{"compound": "orthorhombic C2H6Cl5SeTa", "space_group": "Cmc2_1", "system": "at 0.5 GPa", "method": "HSE06+D3", "calculated electronic band gap [eV]": 3.3}
{"compound": "tetragonal Sr2ZrPt3Sb4", "space_group": "P-4m2", "method": "LDA+SOC", "calculated electronic band gap [eV]": 0.0}
{"compound": "trigonal Hf4TiSSe9", "space_group": "P3m1", "method": "r2SCAN+rVV10", "calculated electronic band gap [eV]": 0.3}
{"compound": "monoclinic Zr2Ag2ZnF14", "space_group": "C2/m", "method": "PBEsol", "calculated electronic band gap [eV]": 0.3}
{"compound": "tetragonal Ti2TaNbCo12", "space_group": "P4/mmm", "system": "-0.8% uniaxial strain along [100]", "method": "r2SCAN", "calculated electronic band gap [eV]": 0.0}
{"compound": "trigonal Sr3Y2MoO9", "space_group": "P-3m1", "method": "B1WC", "calculated electronic band gap [eV]": 3.1}
{"compound": "rhombohedral Ga2NAs", "space_group": "R3m", "system": "+0.8% biaxial strain in the (0001) plane", "method": "LDA", "calculated electronic band gap [eV]": 0.0}
{"compound": "ZrRuMnAl", "space_group": "F-43m", "system": "-1.6% uniaxial strain along [001]", "method": "PBEsol", "calculated electronic band gap [eV]": 0.0}
{"compound": "V8Ga4BC3", "space_group": "R3m", "system": "-0.8% biaxial strain in the (0001) plane", "method": "v2-sregTM", "calculated electronic band gap [eV]": 0.0}
{"compound": "hexagonal KScTe2", "space_group": "P6_3/mmc", "method": "GW (G₀W₀@HSE06)", "calculated electronic band gap [eV]": 2.1}
{"compound": "cubic LaZn", "space_group": "Pm-3m", "method": "LDA", "calculated electronic band gap [eV]": 0.0, "expt.": "band gap 0 eV (B2, a metal, no gap)"}
{"compound": "orthorhombic CdMgO2", "space_group": "Cmc2_1", "method": "PBEsol", "calculated electronic band gap [eV]": 0.6}